Computed values

rev-vdW-DF2 run on step CH3CH2OH* → CH3CHOH* + H* on TMM-precovered Ru(0001) (2.9 TMM/nm²), 1.02 nm² cell, tmm: trimethylenemethane (remark: this method missed its lab check on clean surfaces' barriers) finished: forward barrier E_a,fwd, referenced to the adsorbed reactant = 1.31 eV, reverse E_a relative to isolated adsorbed products = 0.84 eV, transition-state energy relative to the gas-phase reactant = 1.00 eV
r2SCAN+rVV10//rev-vdW-DF2 run on reaction cyclo[C(CH3)(CHC(CH3)(O))OSi]* → SiOC(CH3)(CHC(CH3)(O))* on Rh(100) (remark: the same calculation in rev-vdW-DF2 missed its lab check; further bonds break past the saddle) finished: forward barrier E_a,fwd, referenced to the adsorbed reactant = 1.41 eV